Calculated properties

Co5Si3 [P63/mcm], Al substituting for Co (8-fold site), 1 in 20
functional: r²SCAN
DOS near E$_{F}$ (about ±0.4 eV): 0.487 states/eV per atom
degree of spin polarisation around E$_{F}$: -27.87 %
net spin magnetic moment per cell: 14.04 μ_B
largest on-site spin moment: 1.252 μ_B